Simulation summary

CCSD(T)//ωB97X-D3(BJ) run on gas-phase ion-pair formation e⁻ + Hf(NH2)2(NMe2) → Hf(NH2)(NMe2)⁺ + NH2⁻ + e⁻ (remark: not checked against measurements) finished: thermochemical threshold E_th(0 K) = 9.65 eV
optB88-vdW//rev-vdW-DF2 run on Mo(CO) adsorbed on Si-terminated Mo3Si(110) (remark: the same calculation in rev-vdW-DF2 missed its lab check) finished: formation energy taking Mo(s), CH4(g), H2O(g) and H2(g) as the reference states = 2.04 eV
DFT-r2SCAN run on Si4O5N2 on (001) silicon, Si dangling bond (backed by three Si, a model of the Pb1 centre) with P in place of the Si near the interface, 1.1 Å into the Si from interface 2 (remark: one site in one model; shallow levels aren't counted) finished: stable defect charge state q from VBM to CBM of Si = 0.00 e
DFT-r2SCAN run on amorphous In-Ga-O with In:Ga = 3:1, O atom (bonded to 3 In and 1 Ga; 2.98 Å from the defect) at an O vacancy holding one H (charge +1; as H on metal; the missing O was bonded to 1 In and 2 Ga; nearest metals Ga at 1.7 Å, In at 2.2 Å, Ga at 2.4 Å, Ga at 2.7 Å and Ga at 3.5 Å) (remark: such values missed their lab check; a learned potential made the glass) finished: ¹⁷O quadrupolar coupling constant C_Q = 3.23 MHz, electric-field-gradient (EFG) asymmetry η = 0.25
DD-PBE0 run on interstitial H in non-crystalline In-Zn oxide of metal ratio In:Zn = 1:1, 162-atom sample no. 4 (remark: a learned potential made the glass; not checked against measurements; corrected for the glass's own relaxation) finished: E_c − E(+1/-1) between the ground-state sites of the two charge states (q = -1: hydride only) = -0.91 eV, E_C − ε(+1/-1) with each charge state at its lowest-energy site = -0.43 eV
transition-state theory on r2SCAN+rVV10 run on otherwise H-covered 4H-SiC(000-1), reaction SiH4(g) → SiH3* + H* (dissociative adsorption) at two neighbouring top atoms (bare C and bare C), 0.98 nm² cell (remark: this method missed its lab check on barriers; a spin crossing wasn't calculated; its electronic state is in doubt) finished: lg(r/s⁻¹) per free surface site, gas → TS, 1 Torr, 1100 °C = 3.3, lg(r/s⁻¹) per free surface site, gas → TS, 1 Torr, 1350 °C = 3.5, lg(r/s⁻¹) per free surface site, gas → TS, 1 Torr, 1600 °C = 3.6
transition-state theory on ωB97M-V//r2SCAN+rVV10 run on AlN(0001) with 3/4 ML NH2 and 1/4 ML NH3 on the top-layer Al atoms, reaction N-H* + MoO2Br2 → N-MoO2Br* + HBr, 1.00 nm² cell, gas at 10 Pa (remark: r2SCAN+rVV10 missed its lab check on sticking probabilities; includes a surface proton's move; the polar slab has an unscreened field) finished: Arrhenius E_a of the reaction from the adsorbed state at 250 °C = 0.47 eV, common logarithm of the forward reaction rate coefficient (per second, from the adsorbed state) at 250 °C = 9.2
harmonic transition-state theory on RPBE//rev-vdW-DF2 run on AlHF* → AlH* + F* on the Al-terminated Al3Ti(110) surface finished: base-10 logarithm of the forward reaction rate constant in s⁻¹ at 200 °C = 7.6, base-10 logarithm of the forward reaction rate constant in s⁻¹ at 300 °C = 8.6, base-10 logarithm of the forward reaction rate constant in s⁻¹ at 400 °C = 9.2, log10(k_rev/s⁻¹) at 300 °C, per site at unit coverages = 11.7
r2SCAN+rVV10 run on yttrium-doped wurtzite Ga0.75Sc0.25N (16.7% of cation sites), stress-free, one quasi-random Ga28Sc12Y8N48 cell (remark: not checked against measurements) finished: ε_⊥^S (static, E ⊥ c) = 11.47, static dielectric constant parallel to c at constant strain, ε_∥^S = 15.50
ωB97M-V//r2SCAN+rVV10 run on amorphous InGaZnO4 with 6.9 OH per nm², etch step *In + *OH + HF(g) + NH3(g) → *In-F + H2O(g) + NH3(g) (HF turning OH into H2O, with NH3 as the proton's relay, with its F going to In), 1.16 nm² cell (remark: not checked against measurements; one patch of a glass that a learned potential made; the surface is metastable, as it has a lower form) finished: pre-reaction coadsorption energy of both molecules, negative when bound = -1.36 eV, reaction energy from the separated reactants to the separated products, at the best site found = -0.45 eV, energy of the adsorbed product state with respect to the separated reactants = -1.69 eV
HISS run on Cl_O in amorphous Ga-Zn oxide (Ga:Zn = 5:1), at an O site originally bonded to Ga at 1.87 Å, Ga at 1.93 Å, Ga at 1.95 Å (remark: a learned potential made the glass; not checked against measurements; one site in one model; includes a lasting rearrangement of the glass) finished: energy of the oxygen vacancy filling reaction with half a molecule of Cl2 (defect charge 0 unfilled and +1 filled, Fermi level at the conduction band minimum, negative if favoured) = -0.65 eV, energy of the oxygen vacancy filling reaction with half a molecule of Cl2 (defect charge +2 unfilled and +1 filled, Fermi level at the conduction band minimum, negative if favoured) = -2.13 eV
a collision-limit estimate on CCSD(T)//PBE0-D3(BJ) run on the gas-phase reaction PCl3 → PCl2 + Cl (remark: not checked against measurements) finished: log10 of the upper-bound first-order rate constant (s⁻¹) in the high-pressure limit at 200 °C = -17.1, log10 of the upper-bound first-order rate constant (s⁻¹) in the high-pressure limit at 300 °C = -11.1, log10 of the upper-bound first-order rate constant (s⁻¹) in the high-pressure limit at 400 °C = -7.0
DFT-r2SCAN run on beryllium in No. 194, cleavage on the (10-10) plane, cut between atomic planes 1.31 Å apart finished: traction at a rigid opening displacement of 1.05 Å = 22.0 GPa, traction at a rigid opening displacement of 1.4 Å = 10.5 GPa, traction at a rigid opening displacement of 1.9 Å = 4.14 GPa, traction at a rigid opening displacement of 2.6 Å = 1.84 GPa, traction at a rigid opening displacement of 3.6 Å = 0.61 GPa
r2SCAN-D4/SMD//B3LYP-D4 run on the aqueous cleavage of the Si-N bond of SiF3-NHSiH3 (a cluster model of silicon nitride) by F⁻ with NH4⁺, 3 further explicit waters, etchant at 1 mol/L, its parts already together, associative path (remark: this method missed its lab check) finished: Gibbs free energy of the fourth intermediate (adduct) relative to the separated reactants at 25 °C = -56.7 kJ/mol, G(TS5, Si–N cleavage) − G(separated reactants) at 25 °C = -37.2 kJ/mol, Gibbs free energy of the product complex relative to the separated reactants at 25 °C = -57.7 kJ/mol
DFT-r2SCAN run on amorphous phase of In-Ga-Zn-O with 3:1:1 cation stoichiometry, O atom (bonded to 3 In and 1 Ga; 3.24 Å from the defect) at interstitial H (charge -1; as a hydroxyl; nearest metals In at 2.4 Å, In at 2.5 Å, In at 2.9 Å, Ga at 2.9 Å and Ga at 3.3 Å) (remark: not checked against measurements; a learned potential made the glass; metals trap two of the electrons, and in HSE06 such forms are almost never as stable as charge +1; without the cell's charged background, about 0.2 eV higher per unit of positive charge; with the core hole its sign may differ) finished: initial-state O 1s core-level shift (CLS) from the mean O binding energy in the defect-free film = 0.05 eV, O 1s BE shift (initial state only, same atom, defective minus pristine) = -0.07 eV
B2GP-PLYP-D3(BJ)//ωB97X-D3(BJ) run on gaseous VI4, name: vanadium tetraiodide (remark: not checked against measurements) finished: adiabatic electron affinity = 3.41 eV